Computed values

According to r2SCAN meta-GGA, an O atom (bonded to 2 In and 1 Ga; 2.39 Å from the defect) at interstitial H (charge -1; as H on metal; nearest metals Ga at 1.6 Å, Ga at 2.0 Å, In at 2.6 Å, Zn at 3.5 Å and Zn at 3.5 Å) in non-crystalline InGaZnO4 formed by cooling at 270 kelvin per picosecond (remark: not checked against measurements; a learned potential made the glass; usually not the lowest form at this charge; without the cell's charged background, about 0.2 eV higher per unit of positive charge; with the core hole its sign may differ) has an initial-state O 1s binding-energy shift (relative to its element's mean in the defect-free film) of -0.16 eV and an initial-state O 1s binding-energy shift (relative to the same atom without the defect) of -0.06 eV.
At the optB86b-vdW level, 3R-stacked bilayer MoS2 (AbA BcB) (εxx = εyy = -4%, atomic planes listed from the bottom, A/B/C for anions and a/b/c for cations) (remark: not checked against measurements; sensitive to the choice of valence shells) shows an interlayer spacing between the facing atomic planes of 3.104 Å.
At the r2SCAN ΔSCF on r2SCAN+rVV10 geometries level, a C atom (in C5H6F3O2; bonded to H, O and 2 C) of reacted trifluoroacetylacetone (enol) (turned into C5H6F3O2 (with H from the slab, on Si)) on H/Si(100)-(2×1) (1 ML, one H per dimer atom) (adsorbed at an areal density of 0.85/nm²) (remark: not checked against measurements; other products may be lower) shows a core-level C 1s binding-energy shift (relative to C bonded to O and 2 C in gaseous Htfac, 1.24, 1.41 and 1.54 Å from its heavy neighbours) of -1.92 eV, an initial-state part of the C 1s shift (relative to C bonded to O and 2 C in gaseous Htfac, 1.24, 1.41 and 1.54 Å from its heavy neighbours) of -0.49 eV and a final-state (screening) part of the C 1s shift (relative to C bonded to O and 2 C in gaseous Htfac, 1.24, 1.41 and 1.54 Å from its heavy neighbours) of -1.43 eV.
At the LAK on r2SCAN geometries level, an O atom (bonded to 3 Ga; 3.29 Å from the defect) at an O vacancy holding two H (charge 0; as two H on metals; the missing O was bonded to 1 In, 1 Ga and 2 Zn; nearest metals Zn at 1.7 Å, Ga at 1.9 Å, Zn at 2.3 Å, In at 2.4 Å and Zn at 3.5 Å) in amorphous 1:3:2 indium-gallium-zinc oxide (remark: such values missed their lab check; a learned potential made the glass; the sign means little, as η is near 1) shows a quadrupole coupling C_Q of ¹⁷O of 4.37 MHz.
According to r2SCAN meta-GGA, a Zn atom (bonded to 4 O; to 5 O without the defect; 2.18 Å from the defect) at an O vacancy holding two H (charge 0; as two H on metals; the missing O was bonded to 2 In and 1 Zn; nearest metals In at 2.1 Å, In at 2.1 Å, Zn at 2.2 Å, In at 3.2 Å and Zn at 3.2 Å) in amorphous 5:1:3 indium-gallium-zinc oxide (remark: such values missed their lab check; a learned potential made the glass) has a quadrupole coupling C_Q of ⁶⁷Zn of -24.9 MHz and a field-gradient asymmetry η of 0.50.
At the r2SCAN with HSE06 band edges level, C on Ti's site in rhombohedral BaTiO3 (R3m) (remark: the carriers may be the host's own; a charge may not be stable; the host's gap is unsure; the carriers probably lie mostly on the host's atoms) shows a transition level above valence band (+4/0) of 0.80 eV and a transition level below conduction band (+4/0) of 3.16 eV.
At the r2SCAN on HSE06 geometries level, Si_i in zinc-blende Si0.5Ge0.5 (an ordered alloy, charge +1, spin 1/2, about C1 symmetry, nucleus: Si with 1 Si at 2.34 Å and 3 Ge at 2.40 to 2.41 Å, 3.39 Å from the atom with the most spin) (remark: this charge is never the stable one; sensitive to the k-mesh; the isotropic part lacks core polarization) shows an isotropic ²⁹Si hyperfine coupling a of -31.4 MHz and an axial ²⁹Si hyperfine coupling b (A∥ = a + 2b) of -1.50 MHz.
According to r2SCAN meta-GGA, antipolar orthorhombic (Pbca) HfO2 with Ce on 37.5% of the cation sites (stress-free, one quasi-random Hf20Ce12O64 cell) has a shortest edge of the pseudocubic cell of 5.208 Å, a middle edge of the pseudocubic cell of 5.224 Å and a longest edge of the pseudocubic cell of 5.340 Å.